Simulation summary

Calculations on gaseous GeH2(NMe2)2 (name: bis(dimethylamino)germane) with ωB97X-D3(BJ) yield a Hirshfeld charge on the Ge atom of 0.41 e, a Hirshfeld charge on each lone H on the central Ge of -0.07 e and a Hirshfeld charge on each dimethylamido ligand of -0.13 e.
With ωB97X-D3(BJ), we obtain for gaseous GeH2(NH3)⁻ (doublet, in loosely held pieces, anion of: amminedihydridogermanium) a Hirshfeld charge on the Ge atom of -0.57 e and a Hirshfeld spin population on the Ge atom of 0.90.
With ωB97X-D3(BJ), we obtain for gaseous GeF4(NCMe)⁻ (doublet, in loosely held pieces, anion of: (acetonitrile)tetrafluorogermanium) a Hirshfeld charge on the Ge atom of 0.37 e, a least positive Hirshfeld charge on one F atom of -0.34 e, a most positive Hirshfeld charge on one F atom of -0.29 e, a Hirshfeld spin population on the Ge atom of 0.62, a lowest Hirshfeld spin population on one F atom of 0.04 and a highest Hirshfeld spin population on one F atom of 0.15.
Calculations on gaseous Ge(SiH3)3⁺ (singlet, cation of: tris(silyl)germanium) with ωB97X-D3(BJ) yield a Hirshfeld charge on the Ge atom of 0.35 e and a Hirshfeld charge on each silyl ligand of 0.22 e.
With ωB97X-D3(BJ), we obtain for gaseous GeH(vinyl) (name: hydrido(vinyl)germanium) a Hirshfeld charge on the Ge atom of 0.22 e, a Hirshfeld charge on the lone H on the central Ge of -0.11 e and a Hirshfeld charge on the vinyl ligand of -0.12 e.
Calculations on gaseous GeH2(OH2)⁻ (doublet, in loosely held pieces, anion of: aquadihydridogermanium) with ωB97X-D3(BJ) yield a Hirshfeld charge on the Ge atom of -0.54 e and a Hirshfeld spin population on the Ge atom of 0.93.
Calculations on gaseous GeF4(thf) (name: tetrafluoro(tetrahydrofuran)germanium) with ωB97X-D3(BJ) yield a Hirshfeld charge on the Ge atom of 0.65 e, a least positive Hirshfeld charge on one F atom of -0.25 e, a most positive Hirshfeld charge on one F atom of -0.23 e and a Hirshfeld charge on the tetrahydrofuran ligand of 0.27 e.
With ωB97X-D3(BJ), we obtain for gaseous GeCl2(thf) (name: dichloro(tetrahydrofuran)germanium) a Hirshfeld charge on the Ge atom of 0.26 e, a least positive Hirshfeld charge on one Cl atom of -0.26 e, a most positive Hirshfeld charge on one Cl atom of -0.24 e and a Hirshfeld charge on the tetrahydrofuran ligand of 0.24 e.